First-principles data

1. Li2SbNbO6 (R-3): PW91 hole mass (harmonic mean over directions) 2.232 m_e
2. monoclinic GaAl5P6 (Cm, No. 8), under biaxial strain of +2% in the (100) plane: LDA hole mass (harmonic mean over directions) 0.307 m_e